First-principles data

Within PBEsol+SOC, Al4Ir2Mn (space group No. 166) is found to have a magnetic moment of 0.5 μB per atom.
Ni4PdFe (space group No. 12) was studied in HSE06, where its magnetic moment equals 1.1 μB per atom.
A (001) slab of MoSrF6 (space group No. 225) (t_film = 13.0 Å) was studied in GGA-PBEsol, where its magnetic moment equals 0.2 μB per atom.
Within GGA-PBEsol, gamma-Ni2SiO4 is found to have a magnetic moment of 0.6 μB per atom.
A (11-20) slab of CoFe4Mn (space group No. 156) (t_film = 6.1 Å) was studied in GGA-PBEsol (remark: doubtful), where its magnetic moment equals 1.2 μB per atom.
Within LDA, a two-dimensional structure of MnAsS4 (space group No. 12) (1L) is found to have a magnetic moment of 0.3 μB per atom.
Within GGA-PBEsol, Co3PtCu5 (space group Fmm2) is found to have a magnetic moment of 0.6 μB per atom.
Within r²SCAN, the (0001) surface of CoTiO3 (space group R-3) (9.2 Å film) is found to have a magnetic moment of 0.6 μB per atom.
Within GGA-PBEsol, the (100) surface of WCo2Pt (space group I-4m2) (5.5 Å film) is found to have a magnetic moment of 0.5 μB per atom.
A (0001) slab of Sn2V (space group No. 181) (t_film = 9.7 Å) was studied in HSE06, where its magnetic moment equals 0.8 μB per atom.
Within GGA-PBEsol, PtTmSb (space group No. 216) is found to have a magnetic moment of 0.5 μB per atom.
A (11-20) slab of Co4IrRu2 (space group No. 160) (t_film = 6.5 Å) was studied in vdW-DF-C09, where its magnetic moment equals 0.9 μB per atom.